Compound & Symmetry & Functional & Result \\
\hline
YScZnAl & #216 & DFT-r2SCAN & unscreened plasma energy of free electrons 3.44 eV; lowest plasmon 13.54 eV; sunlight absorbed by an opaque piece 46 %; daylight through a 10 nm film 22 %; mean interband ε2 from 800 to 2500 nm 17 \\
Mg3PdCu2In3 & #189 & DFT-r2SCAN & interband ε2 (3 eV) 9.1; interband ε2 (5 eV) 3.8 \\
Na4Pu3SbS8 & #166 & DFT-r2SCAN & energy above hull 7 meV/atom; cohesive energy 4.16 eV/atom; density 5.29 g/cm³; formation energy with spin-orbit coupling -1.631 eV/atom \\
Mg5Bi & #59 & DFT-r2SCAN & absorption of a small sphere in water (400 to 700 nm) 10 μm²/μm³; absorption of a small sphere in water (700 to 1350 nm) 2.2 μm²/μm³ \\